First-principles data

Compound & Case & Method & Final length of the Si-N bond formed in the reaction [angstrom] \\
\hline
2×1-reconstructed silicon (100) surface with each dimer capped by one NH$_{2}$ and one H, every NH$_{2}$ at the same end along the row & reaction N-H* + SiH2(NEt2)2 → N-SiH2(NEt2)* + HNEt2 (first ligand exchange), 1.18 nm² cell & r2SCAN+rVV10 & 1.77 \\